First-principles data

Crystal	Symmetry	Case	Method	Remark	Result
WTeMo2O12	I4mm	+3% biaxial strain in the (001) plane	SevenNet-l3i5 (machine-learned potential)	-	E(ε) − E(0) 36.93 meV atom⁻¹; average in-plane stress (tensile positive) 12.87 GPa
hexagonal Mg2Ni	P6222	-3% uniaxial strain along [0001]	EAM (force field)	doubtful: it relaxed to a cell whose proportions differ from the given one's by over 8%	E(ε) − E(0) 2.997 meV atom⁻¹; tension-positive uniaxial stress -1.675 GPa
InAlP2	P-4m2	-1% uniaxial strain along [001]	DFT (PBEsol)	-	E(ε) − E(0) 0.466 meV atom⁻¹; tension-positive uniaxial stress -0.645 GPa
Ga2Al3P2As3	Imm2	-3% biaxial strain in the (100) plane, other dimensions held	PET-OMAD-S+D3(BJ) (machine-learned potential)	-	E(ε) − E(0) 23.19 meV atom⁻¹; average in-plane stress (tensile positive) -6.239 GPa
TaNbO5	Pmn2_1	+0.8% biaxial strain in the (001) plane	DFT (PBE)	-	E(ε) − E(0) 1.234 meV atom⁻¹; average in-plane stress (tensile positive) 1.997 GPa
Ge9Si	R3m	+1.5% shear strain between [1-100] and [0001]	DFT-LDA	-	E(ε) − E(0) 0.708 meV atom⁻¹; stress in shear 0.682 GPa
BaPbZr2O6	Pmm2	+3% biaxial strain in the (001) plane	PW91	-	E(ε) − E(0) 21.75 meV atom⁻¹; average in-plane stress (tensile positive) 7.406 GPa
MoSe2	-	sheet, -1% biaxial strain in its plane	DFT (PBE)	-	E(ε) − E(0) 2.934 meV atom⁻¹; average in-plane stress σ_2D (+ tensile, − compressive) -1.404 N/m